Q: What does DD-RSH-CAM give for substitutional Nb on the Al site in tetragonal InAlP2 in P-4m2?
A: The zero phonon line (electron capture at charge +1) is 1.55 eV, the relaxation energy (electron capture at charge +1) is 0.16 eV, the mean phonon energy (electron capture at charge +1) is 39 meV, the lower bound on the Huang Rhys factor (electron capture at charge +1) is 4.2, the classical barrier to nonradiative capture (electron capture at charge +1) is 2.93 eV and the emission peak if radiative (electron capture at charge +1) is 1.38 eV.

Task: estimate the HSE result for Pt on Zn's site in zinc-blende ZnS in F-43m.
Answer: zero phonon line (hole capture at charge -1) 1.95 eV, relaxation energy (hole capture at charge -1) 0.71 eV, mean phonon energy (hole capture at charge -1) 18 meV, lower bound on the Huang Rhys factor (hole capture at charge -1) 39.0, classical barrier to nonradiative capture (hole capture at charge -1) 0.54 eV and emission peak if radiative (hole capture at charge -1) 1.24 eV

Q: What does HSE give for substitutional Bi on the Zn site in cubic Zn4SeS3 in P-43m (alloy with an ordered atomic arrangement)?
A: The zero phonon line (hole capture at charge 0) is 2.24 eV, the relaxation energy (hole capture at charge 0) is 0.61 eV, the mean phonon energy (hole capture at charge 0) is 19 meV, the lower bound on the Huang Rhys factor (hole capture at charge 0) is 31.8, the classical barrier to nonradiative capture (hole capture at charge 0) is 1.09 eV and the emission peak if radiative (hole capture at charge 0) is 1.63 eV.

Q: What does r2SCAN with HSE06 band edges give for substitutional Ta on the Al site in cubic Ga3AlP4 in P-43m (alloy with an ordered atomic arrangement)?
A: The zero phonon line (electron capture at charge +1) is 1.33 eV, the relaxation energy (electron capture at charge +1) is 0.11 eV and the emission width at 300 K (electron capture at charge +1) is 0.17 eV.